Q: What does r2SCAN+rVV10//rev-vdW-DF2 give for CHOH adsorbed on Mo(321) (remark: the same calculation in rev-vdW-DF2 missed its lab check)?
A: The formation energy (against CH4(g), H2O(g) and H2(g)) is 1.03 eV.

Task: estimate the rev-vdW-DF2 result for CH$_{2}$C(C)CHO on Ru(10$\bar{1}$5) (remark: this method missed its lab check).
Answer: formation energy (against CH4(g), H2O(g) and H2(g)) 3.15 eV